First-principles data

Compound; Symmetry; Functional; Result
Rb3Ag2HgCl9; P-3m1; r²SCAN+rVV10; "unscreened Drude plasma energy 2.23 eV; minimum unscreened ħω_p over polarizations 2.18 eV; lowest plasmon excitation energy 1.84 eV; width of the transparency window above the plasmon 1.59 eV; fraction of incident sunlight absorbed by an opaque specimen 65 %; visible light transmittance of a 10 nm film 94 %"
Y2CoPtSi4; Amm2; r²SCAN; "unscreened Drude plasma energy 4.67 eV; minimum unscreened ħω_p over polarizations 2.69 eV; lowest plasmon excitation energy 17.34 eV; fraction of incident sunlight absorbed by an opaque specimen 44 %; visible light transmittance of a 10 nm film 30 %; bandwidth of hyperbolic dispersion 0.00 eV"